Calculated properties

We ran DD-PBE0 on HSE06 geometries on Be on Al's site next to Zn on Al's site in wurtzite AlN (space group P63mc) (charge +1, spin 3/2, about Cs symmetry, nucleus: Al with 4 N at 1.87 to 1.89 Å, 1.89 Å from the atom with the most spin) (remark: a lower, rearranged state exists; a state with opposed spins is lower; the ground state is unsure; the isotropic part lacks core polarization) and found that its a_iso(²⁷Al) is -7.83 MHz and its b(²⁷Al) = (A∥ − A_iso)/2 is 0.30 MHz.